The reaction HCl(g) → HCl(surface, split or whole) on HCl/a-HfO₂ (coverage 15.1 nm⁻², clean starting surface) (1.20 nm² cell) was studied in r2SCAN+rVV10 (remark: not checked against measurements; a rebuilt layer, which a real surface needn't reach; one patch of a glass that a learned potential made), where its average ΔE of reaction over the coverage range from zero to the present coverage equals -1.02 eV and its mean energy change of the reaction on going from 10.0 nm⁻² to this coverage equals -0.69 eV. Within r2SCAN+rVV10, a (001) superlattice of perovskite SrTiO3 and BaZrO3 (3 and 1 cation planes in turn, stress-free, space group Pc) (remark: not checked against measurements) is found to have an average Sr bond length of 2.753 Å, a length of the shortest bond to any strontium atom of 2.574 Å, an effective coordination number of Sr of 11.1, a maximum displacement d_max of Sr from its ideal site of 0.22 Å, an average Ba bond length of 2.812 Å and a length of the shortest bond to any barium atom of 2.681 Å. an isolated slab with 12 metal-atom layers built from bulk non-polar Pbcn ZrO₂ in the (011) orientation (indexed on a 5.0 × 5.6 × 5.2 Å cell, bare) was studied in PBEsol on r2SCAN+rVV10 geometries (remark: not checked against measurements; the Pbcn crystal isn't quite a minimum; the film left that phase as it relaxed, and what it became depends on the search), where its surface excess energy per unit area relative to the parent crystal, averaged over both sides equals 1.272 J m⁻², its E_rel (reference: bulk monoclinic P21/c) equals 413.7 meV per cation and its magnitude of the vacuum-level offset between the two faces equals 0.01 eV. dissociative electron attachment to gas-phase FeCl(CO) yielding Cl⁻ and Fe(CO) was studied in CCSD(T)//ωB97X-D3(BJ) (remark: not checked against measurements; a ground state's spin is unsure), where its thermodynamic threshold (T = 0 K) equals 1.41 eV. Within PBE0-D3(BJ), gaseous Al(N(CH3)2)Cl2 is found to have an Al–N distance, centre to ligand of 1.751 Å, an Al–Cl distance, centre to ligand of 2.084 Å, an IAO partial charge of the central Al atom of 1.08 e and a Bader charge on the central Al of 2.40 e. Within r2SCAN + Landauer transport, Mo at the (20-21)[1-210] symmetric tilt grain boundary in hcp Ru (substituting for Ru, 1.39 solute atoms per nm²) (remark: this method missed its lab check on pure metals' clean boundaries; may not be converged) is found to have an added area-specific resistance vs. the undoped boundary of 0.053 fΩ m², a specific resistance of 0.520 fΩ m², an average probability of electron reflection of 43.8 % and a Landauer–Büttiker conductance per unit area of 0.8436 ×10¹⁵ S/m². atomic F on the Si-terminated C54-TiSi2(111) surface (axes a < b < c, 1.5 F atoms/nm², most stable site) was studied in rev-vdW-DF2 (remark: this method missed its lab check on pure metals; the clean surface is partly reconstructed), where its adsorption energy (F taken from gaseous HF minus ½ H2, negative if exothermic) equals -1.17 eV. A surface O atom (bonded to 2 Si; 2.8 Å below the adsorbate-free surface's top heavy atom) beside reacted RuO4 (turned into CH3O4Ru (with CH3 from the slab, on Si)) on am-SiO₂ with a surface concentration of 4.1 Si-CH₃ moieties per nm² (coverage 0.69 per nm²) was studied in r2SCAN ΔSCF on r2SCAN+rVV10 geometries (remark: its lab check passed, but had no case like this; one small patch, and a learned potential made the glass; other products may be lower), where its O 1s BE (vs. E_vac of the adsorbate-free surface, one-point calibration to experiment) equals 537.36 eV, its O 1s BE shift from the substrate signal equals 0.02 eV, its ΔBE_initial(O 1s) vs. substrate peak equals -0.11 eV and its O 1s XPS shift due to final-state effects, measured from the substrate's own peak equals 0.13 eV.